Calculated properties

Q: What does r2SCAN+rVV10 give for iPrOH adsorbed on bare rutile SnO2(110) (adsorbed as the whole molecule, 0.78 per square nanometre)?
A: The shortest O-Sn bond length between adsorbate and surface is 2.15 Å, the shortest H···O hydrogen-bond distance in O-H···O, adsorbate as donor is 1.47 Å, the largest adsorption-induced change in O-H bond length is 0.099 Å and the largest adsorption-induced change in C-O bond length is 0.036 Å.